First-principles data

[rev-vdW-DF2] α-cristobalite SiO2(101) with a single-silanol density of 4.9 nm⁻², band of the rock of CH3 bonded to Si (mixed with the antisymmetric Si-C stretch of CH3 bonded to Si; the 2nd highest in wavenumber of 3 such; 2 modes per cell) at the reacting site before the step O-SiMe3* + BCl3 → O-BCl2* + SiMe3Cl (earlier: SiMe3(NMe2) binds at O-H and loses NMe2 as HNMe2), 1.6 nm² surface cell (remark: such values missed their lab check in r2SCAN+rVV10): harmonic wavenumber (intensity-weighted mean) = 748 cm-1
[rev-vdW-DF2] amorphous HfO2 slab bearing 6.7 OH per square nanometer of surface, band of the symmetric Si-C stretch of CH3 bonded to Si (one mode per cell) at the reacting site after the step O-H* + SiMe3(NMe2) → O-SiMe3* + HNMe2, 1.2 nm² surface cell (remark: such values missed their lab check in r2SCAN+rVV10; one small patch, and a learned potential made the glass; the product may have lower forms): harmonic wavenumber = 604 cm-1